{"compound": "cubic SnO2", "space_group": "Pa-3", "system": "+1% biaxial strain in the (111) plane", "method": "GGA-PBEsol", "remark": "doubtful: the gap is so narrow that the bands may be inverted", "hole mass (harmonic mean over directions) [m_e]": 0.283}
{"compound": "PbSi5C2Ge4", "space_group": "Pm", "method": "PW91", "density of states within about 0.4 eV of the Fermi level [states/eV per atom]": 0.225}
{"compound": "NiCu3", "space_group": "R-3m", "system": "-0.5% biaxial strain in the (0001) plane", "method": "GGA-PBE", "density of states within about 0.2 eV of the Fermi level [states/eV per atom]": 0.530, "mean Fermi velocity [10⁵ m/s]": 5.336, "energy relative to the unstrained cell [meV/atom]": 0.895}
{"compound": "In4Ga4SSe7", "space_group": "P3m1", "system": "+0.75% biaxial strain in the (0001) plane", "method": "r2SCAN+D3(BJ)", "hole mass (harmonic mean over directions) [m_e]": 0.391, "energy relative to the unstrained cell [meV/atom]": 0.879, "mean in-plane stress, positive in tension [GPa]": 0.753}
{"compound": "InGa2N3", "space_group": "P3m1", "method": "PET-OMat-S (machine-learned potential)", "formation energy [eV per atom]": -0.27}
{"compound": "tetragonal K2SnBr6", "method": "r²SCAN", "computed smallest direct gap [eV]": 1.938}
{"compound": "TiVMnNi", "space_group": "P4mm", "method": "GGA-PBE", "density of states within about 0.2 eV of the Fermi level [states/eV per atom]": 1.256, "mean Fermi velocity [10⁵ m/s]": 2.211}
{"compound": "SnMoS4", "space_group": "P3m1", "system": "at 4 GPa", "method": "r2SCAN+rVV10", "density of states within about 0.2 eV of the Fermi level [states/eV per atom]": 0.196}